Computed values

* Anh-B (Mg14Si5O24), -1% equibiaxial strain in (001): hybrid DFT (HSE06) longest Mg bond length in the first coordination shell 2.185 Å, lattice strain Δd/d0 of the (001) planes 0.574 %
* CaCuO2 in P2_1/m, pressurized to 4 GPa: DFT (r2SCAN) cell volume per atom 11.9 Å³ per atom
* Ga5N2As2Sb in R3m: PET-OMAD-S (machine-learned potential) lowest zone-center optical phonon frequency (negative if imaginary) 35.85 cm-1
* Sn2GeSi5 in Cmm2: DFT (LDA) (remark: doubtful: the gap is so narrow that the bands may be inverted) hole eff. mass (directional harmonic avg.) 0.172 m0
* Hg5Se3Te2 in Imm2: SevenNet-l3i5 (machine-learned potential) compression modulus 38 GPa
* Ti5Te4 in I4/m: DFT (PBEsol) electronic density of states near the Fermi level (within about 0.2 eV) 1.176 states/eV per atom
* Pt5Sn2 in P4/mmm, [110] axis strained uniaxially by -1%: DFT (PBEsol) electronic density of states near the Fermi level (within about 0.2 eV) 0.199 states/eV per atom, strain energy per atom 1.239 meV per atom, stress along the uniaxial loading direction (positive for tension) -2.259 GPa
* FePt2Ni in P4/mmm, +6.75% shear strain between [110] and [001]: DFT (r2SCAN) mean NN distance 2.588 Å, d_min(Ni–first shell) 2.588 Å, longest Ni bond length in the first coordination shell 2.727 Å
* Lu2Zr2S7 in Fd-3m, in the La2Zr2S7 lattice: DFT (PBEsol) VRH Poisson's ratio 0.334, polycrystalline longitudinal elastic wave velocity vl 4.401 km/s, transverse sound velocity vt of the polycrystalline aggregate 2.195 km/s, Debye temperature from elastic wave velocities 254.0 K
* HgPb4SSe4 in R3m: M05-2X calculated direct band gap 3.933 eV
* La2Cu2Ag in Immm: DFT (r2SCAN) cell volume per atom 22.4 Å³ per atom
* TlSnSbBr6 in P312: SCAN+rVV10 formation energy from the elements -0.90 eV atom⁻¹
* Pt2Ni3 in I4/mmm: SevenNet-0 (machine-learned potential) Hill-averaged shear modulus GH 63.69 GPa, isotropic Young's modulus in the Voigt–Reuss–Hill (VRH) scheme 175.2 GPa, C11 349.5 GPa, C12 132.3 GPa, C13 222.8 GPa, C33 253.7 GPa
* Nb6V in R-3: DFT (r2SCAN) cell volume per atom 17.4 Å³ per atom
* TaCo3 in P6_3/mmc: WC electronic density of states near the Fermi level (within about 0.2 eV) 0.931 states/eV per atom
* FeMn3Ni3 in R3m, -1.6% uniaxial strain along [0001]: DFT (r2SCAN) mean ε_trans 0.341 %